At the r2SCANh level, Ca₄Hf₃O₁₀ (No. 64) shows an E_f of -3.36 eV atom⁻¹.

At the AFQMC on the volume (with the RPA's size correction) level, AgAsLi₂S₄ (No. 121) shows a B_AFQMC of 39.6 GPa, a V_AFQMC of 20.49 A^3/atom and an auxiliary-field quantum Monte Carlo correction to the volume of -1.6 %.

According to r²SCAN, AlITe (No. 14) has a shear modulus of 7 GPa and a tensile modulus of 18 GPa.

According to DD-RSH-CAM with spin-orbit coupling, Br₂ORb₄ (No. 139) has a calculated electronic band gap of 3.96 eV.

At the HSE level, AlNiS₇Sc₃ (No. 173) shows a calculated electronic band gap of 2.84 eV.

At the r2SCAN+rVV10 level, Ca₂IN (No. 166) shows a net spin moment of 0.00 μB/atom.

At the r²SCAN level, the (001) surface of H₅Li₄Ru (No. 87) shows a surface energy γ of 0.65 J m-2.

According to HSE, As₃Ge₂Hg₂P (No. 5) has a net spin moment of 0.00 μB/atom.